DFT results

According to rev-vdW-DF2, a sheet of BN (P-6m2) (1 layer) has an ionization potential (IP) of 5.98 eV.

According to DFT (PBE), a (11-20) slab of ordered Cd0.2Zn0.8S (R3m) (5.8 Å thick film) has an ionization potential (IP) of 5.99 eV.

According to DFT-LDA, GeSi2 (P3m1) has a computed widest DOS gap near the Fermi level E_F of 0.483 eV and a computed electronic gap between occupied and empty levels of 0.483 eV.

At the r2SCAN meta-GGA level, Pb7S6Se (C2/m) (remark: doubtful) shows an effective mass of electrons of 0.17 mₑ.

According to DFT (PBE), ScInO3 (R32) (remark: doubtful: it includes the strain energy of another functional's geometry) has a formation energy of -2.50 eV per atom.

At the DFT (PBE) level, the (110) surface of rock-salt ScN (Fm-3m) (6.4 Å film) shows a surface energy σ of 2.47 J/m^2.

At the DFT (PBE) level, a (11-20) slab of NaYS2 (R-3m) (8.0 Å thick film) shows an ionization potential (IP) of 5.05 eV.

According to r2SCAN meta-GGA, Nb substituting for Ti in rock-salt TiN (Fm-3m) (6.25% Nb) has a density of electronic states g(E) within roughly 0.4 eV on either side of the Fermi level of 0.399 states/eV per atom.

According to TPSS, a sheet of 3R-MoSSe (R3m) (2 layers) has a computed E_g^dir of 0.927 eV.

At the DFT-LDA level, Sb substituting for Te (site 2 of 3) in MgCd4Te5 (I-4m2) (20% Sb) shows a computed widest DOS gap near the Fermi level E_F of 0.491 eV and a computed electronic gap between occupied and empty levels of 0.000 eV.

At the PBE+D3(BJ) level, a (11-20) slab of ordered In0.5Ga0.5Sb (P3m1) (8.9 Å thick film) shows an electron affinity of 3.81 eV.

At the DFT (PBE) level, neutral B_i in Ni2In3 (P-3m1) (30 atoms/cell) shows a maximum change in position of a host atom of 0.337 Å.